Computed values

ordered Ge₀.₂₅Si₀.₇₅O₂ in C2/m, under uniaxial strain of +2% in the [001] direction, other dimensions fixed
functional: LDA
mean nearest-neighbour (NN) spacing: 1.775 Å
shortest Si–neighbor distance in the first coordination shell: 1.760 Å
distance from Si to its farthest first-shell neighbor: 1.853 Å